| compound | symmetry | method | ΔE_ads(CO) at the HSE06-D4 level [eV] |
|---|---|---|---|
| Zr18Sc9K8O18N18(001) | Cm | the study of adsorption in HSE06+D4 (starting from r²SCAN's structures) | -0.35 |